According to DFT (PBE), SrEu₂Ti₂O₇ (No. 139) has a theoretical density of 6.39 g/cc, a formation energy ΔEcp relative to the most competing phases of -7 meV atom⁻¹, an E_coh of 6.27 eV per atom and a DOS at EF of 0.60 per eV per atom.
At the DFT (r2SCAN) level, ScRhGa₅ (No. 123) shows a theoretical density of 7.01 g/cc, a formation energy ΔEcp relative to the most competing phases of -13 meV atom⁻¹, an E_coh of 3.96 eV per atom and a DOS at EF of 0.26 per eV per atom.
According to DFT (r2SCAN), RbCoCrF₆ (No. 216) has a theoretical density of 4.09 g/cc, a formation energy ΔEcp relative to the most competing phases of 40 meV atom⁻¹ and an E_coh of 4.39 eV per atom.
According to r2SCAN+rVV10, In2SbPo2 (P-3m1) has a theoretical density of 6.83 g/cc, an E_coh of 2.80 eV per atom and a DOS at EF of 0.009 per eV per atom.
According to DFT (r2SCAN), MgRhGa (Pnma) (no spin) has a theoretical density of 6.66 g/cc, an E_coh of 3.90 eV per atom and a DOS at EF of 0.341 per eV per atom.
At the DFT (r2SCAN) level, CsNi₂S₂ (No. 139) shows a theoretical density of 5.04 g/cc, a formation energy ΔEcp relative to the most competing phases of 79 meV atom⁻¹, an E_coh of 3.91 eV per atom and a DOS at EF of 0.72 per eV per atom.
At the r2SCAN+U level, SrLaCoTiO₆ (No. 148) shows a theoretical density of 6.27 g/cc and a formation energy ΔEcp relative to the most competing phases of -4 meV atom⁻¹.
At the r2SCAN+rVV10 level, Ta₃VC₃ (No. 160) shows a theoretical density of 12.84 g/cc, a formation energy ΔEcp relative to the most competing phases of 37 meV atom⁻¹, an E_coh of 8.27 eV per atom and a DOS at EF of 0.28 per eV per atom.
According to DFT (r2SCAN), LiMnCuGe (No. 216) has a theoretical density of 6.13 g/cc and an E_coh of 3.31 eV per atom.
At the r2SCAN+U level, NaCo₅O₆ (No. 1) shows a theoretical density of 4.67 g/cc and a formation energy ΔEcp relative to the most competing phases of 53 meV atom⁻¹.
At the DFT (r2SCAN) level, ThOsGe₃ (No. 107) shows a theoretical density of 10.79 g/cc, an E_coh of 5.64 eV per atom and a DOS at EF of 0.27 per eV per atom.
At the r2SCAN+rVV10 level, Ba₂SrI₆ (No. 189) shows a theoretical density of 5.21 g/cc, a formation energy ΔEcp relative to the most competing phases of -2 meV atom⁻¹ and an E_coh of 3.73 eV per atom.